Computed values

compound & space group & functional & bulk modulus [GPa] \\
\hline
Ga5FeRu4 & P4/mmm, tetragonal & MACE-MPA-0 (machine-learned potential) & 155 \\